DFT results

MoO6Ra2Y (No. 225) ((001) biaxial strain, ε = +0.75%) was studied in PET-MAD-S 1.6 (machine-learned potential), where its E_strained − E_unstrained equals 1.183 meV/atom and its avg. in-plane stress (+ = tension) equals 1.726 GPa. Within r2SCAN, SiSn (P63mc) (-1% biaxial strain in the (0001) plane) is found to have an E_strained − E_unstrained of 2.658 meV/atom and an avg. in-plane stress (+ = tension) of -1.592 GPa. BaO4Pb3 (No. 107) (+1.5% [100] uniaxial strain, lateral dimensions fixed) was studied in PBEsol, where its E_strained − E_unstrained equals 1.620 meV/atom and its uniaxial stress σ (positive in tension) equals 1.673 GPa. AlGaInN3 (No. 156) ((11-20) biaxial strain, ε = -3%) was studied in r2SCAN, where its E_strained − E_unstrained equals 27.01 meV/atom and its avg. in-plane stress (+ = tension) equals -11.50 GPa. Ta4CoSi (I422) (-1.6% uniaxial strain along [110]) was studied in PET-OMat-S (machine-learned potential), where its E_strained − E_unstrained equals 3.148 meV/atom and its uniaxial stress σ (positive in tension) equals -3.966 GPa. TeZn (No. 216) (uniaxial strain ∥ [111]: +1.6%) was studied in bond-order (force field), where its E_strained − E_unstrained equals 1.467 meV/atom and its uniaxial stress σ (positive in tension) equals 1.070 GPa. MgZnSn2As4 (I-4) (-1% biaxial strain in the (100) plane) was studied in PET-OMat-S (machine-learned potential), where its E_strained − E_unstrained equals 1.089 meV/atom and its avg. in-plane stress (+ = tension) equals -0.659 GPa. zinc blende SZn (uniaxial strain ∥ [001]: +2%) was studied in Stillinger-Weber (force field), where its E_strained − E_unstrained equals 1.276 meV/atom and its uniaxial stress σ (positive in tension) equals 1.040 GPa.